{"compound": "the gas-phase dissociative electron attachment e⁻ + Al(OH)(Me-amd)2 → Al(Me-amd)2 + OH⁻", "system": "Me-amd: N,N'-dimethylacetamidinato", "method": "ωB97M-V//ωB97X-D3(BJ)", "remark": "not checked against measurements", "Eth (thermochemical, 0 K) [eV]": 4.08}
{"compound": "gas-phase dissociative ionization e⁻ + AsMe2(OSiMe3) → AsMe2⁺ + OSiMe3 + 2 e⁻", "method": "r2SCAN-D4//ωB97X-D3(BJ)", "remark": "not checked against measurements", "Eth (thermochemical, 0 K) [eV]": 11.49}
{"compound": "gas-phase dissociative electron attachment e⁻ + TiPh(OMe)3 → TiPh(OMe)2 + OCH3⁻", "method": "B2GP-PLYP-D3(BJ)//ωB97X-D3(BJ)", "remark": "not checked against measurements", "Eth (thermochemical, 0 K) [eV]": 2.95}
{"compound": "the gas-phase dissociative ionization e⁻ + LaCl2(NiPr2) → LaCl2 + NiPr2⁺ (rearranged) + 2 e⁻", "method": "r2SCAN-D4//ωB97X-D3(BJ)", "remark": "not checked against measurements", "Eth (thermochemical, 0 K) [eV]": 8.27}
{"compound": "gas-phase ion-pair formation e⁻ + Mo(NtBu)2(NMe2)2 → Mo(NtBu)2(NMe2)⁻ + NMe2⁺ (rearranged) + e⁻", "method": "ωB97M-V//ωB97X-D3(BJ)", "remark": "not checked against measurements; far from the other functionals", "Eth (thermochemical, 0 K) [eV]": 7.62}
{"compound": "gas-phase dissociative ionization e⁻ + Mo(CO)5(NMe3) → Mo(CO)4(NMe3) + CO⁺ + 2 e⁻", "method": "ωB97M-V//ωB97X-D3(BJ)", "remark": "not checked against measurements", "Eth (thermochemical, 0 K) [eV]": 15.63}
{"compound": "gas-phase dissociative electron attachment e⁻ + ZrCp(OH)2 → ZrCp(OH)⁻ + OH", "method": "CCSD(T)//ωB97X-D3(BJ)", "remark": "not checked against measurements; a ground state's spin is unsure", "Eth (thermochemical, 0 K) [eV]": 5.21}
{"compound": "Cr(CO)5⁻ + N2⁺ ion-pair channel of gas-phase Cr(CO)5(N2) under electron impact", "method": "r2SCAN-D4//ωB97X-D3(BJ)", "remark": "not checked against measurements", "Eth (thermochemical, 0 K) [eV]": 14.16}
{"compound": "gas-phase dissociative electron attachment e⁻ + SeCl(OtBu) → Se(OtBu) + Cl⁻", "method": "r2SCAN-D4//ωB97X-D3(BJ)", "remark": "not checked against measurements", "Eth (thermochemical, 0 K) [eV]": -0.90}
{"compound": "gas-phase dissociative electron attachment e⁻ + Co(CO)2(NO)(thf) → Co(CO)2(thf)⁻ (as loosely held pieces) + NO", "system": "thf: tetrahydrofuran", "method": "B2GP-PLYP-D3(BJ)//ωB97X-D3(BJ)", "remark": "not checked against measurements; a ground state's spin is unsure; spin-contaminated", "Eth (thermochemical, 0 K) [eV]": 1.50}
{"compound": "gas-phase dissociative ionization e⁻ + ScCl3(NMe3) → ScCl3⁺ + NMe3 + 2 e⁻", "method": "ωB97M-V//ωB97X-D3(BJ)", "remark": "not checked against measurements", "Eth (thermochemical, 0 K) [eV]": 12.77}
{"compound": "gas-phase dissociative ionization e⁻ + LaH(NMe2)2 → La(NMe2)2 + H⁺ + 2 e⁻", "method": "B2GP-PLYP-D3(BJ)//ωB97X-D3(BJ)", "remark": "not checked against measurements", "Eth (thermochemical, 0 K) [eV]": 16.36}
{"compound": "dissociative electron attachment to gas-phase TiF4(AsH3) yielding F⁻ and TiF3(AsH3)", "method": "CCSD(T)//ωB97X-D3(BJ)", "remark": "not checked against measurements; some of this molecule's thresholds have a large triples correction", "Eth (thermochemical, 0 K) [eV]": 2.26}
{"compound": "the gas-phase dissociative electron attachment e⁻ + CrO2(NEtMe)2 → CrO(NEtMe)2⁻ + O", "method": "ωB97M-V//ωB97X-D3(BJ)", "remark": "not checked against measurements; the double hybrid and the other functionals disagree", "Eth (thermochemical, 0 K) [eV]": 3.03}
{"compound": "gas-phase dissociative ionization e⁻ + SnCl3(hfac) → SnCl2(hfac)⁺ + Cl + 2 e⁻", "system": "hfac: hexafluoroacetylacetonato", "method": "PBE0-D3(BJ)//ωB97X-D3(BJ)", "remark": "not checked against measurements", "Eth (thermochemical, 0 K) [eV]": 10.86}
{"compound": "gas-phase dissociative ionization e⁻ + BMe(NMe2) → BMe + NMe2⁺ (rearranged) + 2 e⁻", "method": "CCSD(T)//ωB97X-D3(BJ)", "remark": "not checked against measurements", "Eth (thermochemical, 0 K) [eV]": 9.79}